With r2SCAN+U, we obtain for monoclinic CrSb(PO4)2 in P21/m a Cr-projected spin moment magnitude from a calculation with spin-orbit coupling of 2.41 μB.

Calculations on tetragonal MgFe4Pt5 in P4/mmm with r2SCAN yield a Fe-projected spin moment magnitude from a calculation with spin-orbit coupling of 3.31 μB and a total spin mag. moment incl. SO coupling of 14.42 μB per formula unit.

With r2SCAN+rVV10, we obtain for Tl2MnNp2Se6 in C2/m a Mn-projected spin moment magnitude from a calculation with spin-orbit coupling of 4.41 μB and a Np-projected spin moment magnitude from a calculation with spin-orbit coupling of 2.90 μB.

Calculations on CrSnTe3 in P21/m with r2SCAN+rVV10 yield a Cr-projected spin moment magnitude from a calculation with spin-orbit coupling of 3.19 μB, a Te-projected spin moment magnitude from a calculation with spin-orbit coupling of 0.12 μB and a total spin mag. moment incl. SO coupling of 2.93 μB per formula unit.

Calculations on rhombohedral CsNa2NpF6 in R3 with r2SCAN yield a Np-projected spin moment magnitude from a calculation with spin-orbit coupling of 3.26 μB and a total spin mag. moment incl. SO coupling of 3.87 μB per formula unit.

With r2SCAN+U, we obtain for monoclinic BaCoTaO5 in C2/c a Co-projected spin moment magnitude from a calculation with spin-orbit coupling of 2.85 μB.

Calculations on monoclinic CrTi2Te4 in C2/m with r2SCAN yield a Cr-projected spin moment magnitude from a calculation with spin-orbit coupling of 3.63 μB, a Ti-projected spin moment magnitude from a calculation with spin-orbit coupling of 1.04 μB and a total spin mag. moment incl. SO coupling of 6.03 μB per formula unit.

With r2SCAN, we obtain for monoclinic LiAc2RhO6 in C2/m a Rh-projected spin moment magnitude from a calculation with spin-orbit coupling of 0.89 μB and a total spin mag. moment incl. SO coupling of 1.98 μB per formula unit.

With r2SCAN, we obtain for Rb2HgPuO6 in C2/m a Pu-projected spin moment magnitude from a calculation with spin-orbit coupling of 1.05 μB, an O-projected spin moment magnitude from a calculation with spin-orbit coupling of 0.06 μB and a total spin mag. moment incl. SO coupling of 1.78 μB per formula unit.

With r2SCAN, we obtain for rhombohedral K2AcNp3O12 in R-3m a Np-projected spin moment magnitude from a calculation with spin-orbit coupling of 0.55 μB and a total spin mag. moment incl. SO coupling of 1.88 μB per formula unit.

With r2SCAN+rVV10, we obtain for Y6MnBi2 in P-62m an Y-projected spin moment magnitude from a calculation with spin-orbit coupling of 0.39 μB, a Mn-projected spin moment magnitude from a calculation with spin-orbit coupling of 3.89 μB and a total spin mag. moment incl. SO coupling of 1.33 μB per formula unit.

Calculations on rhombohedral CePaSe2 in R-3m with r2SCAN yield a Ce-projected spin moment magnitude from a calculation with spin-orbit coupling of 1.05 μB, a Pa-projected spin moment magnitude from a calculation with spin-orbit coupling of 0.98 μB and a total spin mag. moment incl. SO coupling of 0.16 μB per formula unit.

Calculations on monoclinic Cu2SnF8 in C2/m with r2SCAN yield a Cu-projected spin moment magnitude from a calculation with spin-orbit coupling of 0.77 μB.

With r2SCAN, we obtain for monoclinic BaCo2Sn2 in C2/c a Co-projected spin moment magnitude from a calculation with spin-orbit coupling of 1.64 μB.

Calculations on Ti2RhSn in P4/mmm with r2SCAN yield a Ti-projected spin moment magnitude from a calculation with spin-orbit coupling of 0.68 μB.

Calculations on Tl2MgRh3F12 in R-3m with r2SCAN yield a Rh-projected spin moment magnitude from a calculation with spin-orbit coupling of 0.25 μB and a total spin mag. moment incl. SO coupling of 1.01 μB per formula unit.

Calculations on hexagonal UTaB4 in P6/mmm with r2SCAN yield a U-projected spin moment magnitude from a calculation with spin-orbit coupling of 0.84 μB.

Calculations on Bi3CrSe6 in P21/m with r2SCAN+rVV10 yield a Cr-projected spin moment magnitude from a calculation with spin-orbit coupling of 2.95 μB.

Calculations on monoclinic Cu2PuBr6 in P21/c with r2SCAN+rVV10 yield a Pu-projected spin moment magnitude from a calculation with spin-orbit coupling of 4.03 μB and a total spin mag. moment incl. SO coupling of 3.87 μB per formula unit.

With r2SCAN, we obtain for Cs2AmF6 in P-3m1 an Am-projected spin moment magnitude from a calculation with spin-orbit coupling of 4.30 μB and a total spin mag. moment incl. SO coupling of 4.84 μB per formula unit.

With r2SCAN+rVV10, we obtain for monoclinic Pa2IBr8 in C2/m a Pa-projected spin moment magnitude from a calculation with spin-orbit coupling of 0.36 μB and a total spin mag. moment incl. SO coupling of 0.80 μB per formula unit.

Calculations on rhombohedral ZnReF6 in R-3 with r2SCAN yield a Re-projected spin moment magnitude from a calculation with spin-orbit coupling of 1.46 μB.

Calculations on tetragonal FrMnAs in P4/nmm with r2SCAN+rVV10 yield a Mn-projected spin moment magnitude from a calculation with spin-orbit coupling of 4.07 μB.

With r2SCAN+rVV10, we obtain for triclinic KAu2PuBr8 in P-1 a Pu-projected spin moment magnitude from a calculation with spin-orbit coupling of 3.82 μB.

Calculations on hexagonal Rb2MnPo2S6 in P63/mcm with r2SCAN+rVV10 yield a Mn-projected spin moment magnitude from a calculation with spin-orbit coupling of 4.39 μB and a total spin mag. moment incl. SO coupling of 4.98 μB per formula unit.

Calculations on rhombohedral CeHfFe2H6 in R-3m with r2SCAN yield a Ce-projected spin moment magnitude from a calculation with spin-orbit coupling of 0.88 μB.

With r2SCAN+U+rVV10, we obtain for monoclinic TlCuRhCl6 in C2 a Cu-projected spin moment magnitude from a calculation with spin-orbit coupling of 0.58 μB.

Calculations on tetragonal Hf2FeIr in P4/mmm with r2SCAN yield a Hf-projected spin moment magnitude from a calculation with spin-orbit coupling of 0.19 μB, a Fe-projected spin moment magnitude from a calculation with spin-orbit coupling of 1.57 μB, an Ir-projected spin moment magnitude from a calculation with spin-orbit coupling of 0.18 μB and a total spin mag. moment incl. SO coupling of 0.93 μB per formula unit.

With r2SCAN, we obtain for monoclinic EuPdAt4O12 in C2 a Eu-projected spin moment magnitude from a calculation with spin-orbit coupling of 6.37 μB and a total spin mag. moment incl. SO coupling of 6.54 μB per formula unit.

With r2SCAN, we obtain for orthorhombic RbNpSbO6 in Imma a Np-projected spin moment magnitude from a calculation with spin-orbit coupling of 0.94 μB.

With r2SCAN, we obtain for orthorhombic NaPuO3 in Pnma a Pu-projected spin moment magnitude from a calculation with spin-orbit coupling of 2.56 μB and a total spin mag. moment incl. SO coupling of 2.84 μB per formula unit.

With r2SCAN+U, we obtain for trigonal CoGeIrO6 in P-31c a Co-projected spin moment magnitude from a calculation with spin-orbit coupling of 2.61 μB, an Ir-projected spin moment magnitude from a calculation with spin-orbit coupling of 0.87 μB and an O-projected spin moment magnitude from a calculation with spin-orbit coupling of 0.13 μB.